formula	case	functional	r(Cr-F) (center to ligand) [Å]	minimum F-Cr-F angle [degrees]	∠(F–Cr–F)_max [degrees]
gaseous CrF4⁺	doublet, cation of: chromium tetrafluoride	ωB97X-D3(BJ)	1.631	105	112